{"compound": "ordered Ge0.75Si0.25O2", "space_group": "#65", "system": "N substitutional on O (site 3 of 3), 1 out of 16", "method": "MACE-MPA-0 (machine-learned potential)", "substitutional energy [eV]": 4.5}
{"compound": "Pb4Hf3ZrO12", "space_group": "#107", "method": "DFT (PBE)", "remark": "doubtful: it includes the strain energy of another functional's geometry", "formation energy per atom [eV atom⁻¹]": -2.6}
{"compound": "Pb2TeS", "space_group": "P4/mmm", "method": "r2SCAN meta-GGA", "volume [Å3/atom]": 31}
{"compound": "In2AlNP2", "space_group": "#156", "system": "(11-20) facet, film 3.8 angstroms in thickness", "method": "DFT (PBEsol)", "CBM depth below vacuum [eV]": 3.8}
{"compound": "CsRbBrI", "space_group": "#139", "method": "r2SCAN meta-GGA", "remark": "doubtful: it includes the strain energy of another functional's geometry", "enthalpy of mixing ΔH_mix from the P4/mmm end members Cs2BrI and Rb2BrI [meV/atom]": 8.183}
{"compound": "Hf2Ge", "space_group": "#140", "system": "neutral Ge vacancy defect, 24-atom supercell", "method": "DFT (PBEsol)", "near-Fermi-level density of states (DOS, window half-width ≈ 0.4 eV) [states/eV per atom]": 0.539}
{"compound": "beta-tin silicon", "system": "(001) facet, film 8.6 angstroms in thickness", "method": "DFT (PBEsol)", "surface energy γ [J m-2]": 1.2, "measured": "Si (Fd-3m): surface energy 1.24 J/m² (single crystal, solid-vapour)"}
{"compound": "ordered Ge1.5Si1.5N4", "space_group": "#174", "system": "O substitutional on N (next to 3 Ge), 1 out of 16", "method": "DFT (PBEsol)", "a-axis lattice constant [Å]": 7.898, "lattice parameter c [Å]": 2.997, "mean distance between the dopant and its 3 nearest neighbours [Å]": 1.924, "atomic volume change ΔΩ/Ω_0 [%]": 1.754}
{"compound": "Al3GaP4", "space_group": "Cm", "system": "(010) surface, 7.7 Å film", "method": "PBE0@PBE", "calculated minimum direct band gap [eV]": 3.248}
{"compound": "BaCa2F6", "space_group": "#164", "system": "(10-10) facet, film 10.5 angstroms in thickness", "method": "SevenNet-l3i5 (machine-learned potential)", "surface energy γ [J m-2]": 0.5}
{"compound": "Ir (iridium)", "system": "slab cut parallel to the (111) plane, ca. 11 Å thick, outermost iridium exchanged for ruthenium", "method": "DFT (PBEsol)", "near-Fermi-level density of states (DOS, window half-width ≈ 0.2 eV) [states/eV per atom]": 1.154}
{"compound": "MgSnO2", "space_group": "#11", "system": "(010) facet, film 5.3 angstroms in thickness", "method": "DFT (PBEsol)", "CBM depth below vacuum [eV]": 3.1}
{"compound": "In3Al2GaN6", "space_group": "#8", "system": "As substitutional on N (site 4 of 4), 1 out of 24", "method": "HSE06 hybrid DFT", "calculated widest band gap in the vicinity of the Fermi level [eV]": 1.010, "calculated energy separation between the highest filled and lowest empty states [eV]": 1.010}
{"compound": "ReNCl4 (rhenium nitride tetrachloride)", "space_group": "#79", "system": "O substitutional on N, 1 out of 4", "method": "rev-vdW-DF2", "remark": "doubtful: the moment doesn't fit the electron count, so bands are partly filled on this k-mesh", "total spin moment per cell [μ_B]": 0.804, "largest local spin magnetic moment μ_spin [μ_B]": 0.502}
{"compound": "AlP (aluminum phosphide)", "system": "two-dimensional crystal", "method": "HSE06 hybrid DFT", "calculated energy gap [eV]": 3.2}
{"compound": "ordered In0.5Sc0.5N", "space_group": "#156", "system": "(11-20) facet, film 5.3 angstroms in thickness", "method": "DFT (PBEsol)", "⟨d_NN⟩ [Å]": 2.049, "film thickness (nucleus to nucleus) [Å]": 3.584, "smallest interatomic separation [Å]": 2.002}